With r2SCAN+rVV10, we obtain for an isolated HfO₂(011) slab of 5 cation layers cleaved from the bulk polar orthorhombic Pmn21 phase (reference cell for hkl: 3.4 × 5.1 × 3.8 Å, O → NH substitutions per face: 2 per 43 Å²) (remark: not checked against measurements; includes the effect of the field from its faces' net charge; it may have no barrier to the lower form; only metastable) an excess energy per surface area (mean of both faces, relative to the crystal and free NH3 and H2O at 0 K) of 2.660 J/m², an energy relative to the bulk monoclinic (P21/c) phase and free NH3 and H2O at 0 K of 831.2 meV per cation and an energy above the lowest structure found for this film of 205 meV per cation.